Simulation summary

formula; space group; system; theory; remark; result
periclase (MgO); -; Li–N defect pair (Li_Mg–N_O), charge -1, spin 1/2, about C4v symmetry, nucleus: Mg with 5 O at 2.08 to 2.15 Å and 1 N at 2.10 Å, 2.1 Å from the atom with the most spin, mean of 4 alike; DD-PBE0 on HSE06 geometries; -; "quadrupole coupling eQVzz/h of ²⁵Mg -5.78 MHz; net spin on the atom (in its Voronoi cell) -0.002 electrons"
C; Fd-3m; Mg on C's site next to Sn on C's site, charge -1, spin 1/2, about C1 symmetry, nucleus: Mg with 9 C at 1.82 to 2.07 Å and 1 Sn at 2.30 Å, part of the defect, 1.82 Å from the atom with the most spin; HSE; the sign means little, as η is near 1; "quadrupole coupling eQVzz/h of ²⁵Mg -10.7 MHz; field-gradient asymmetry η 0.99"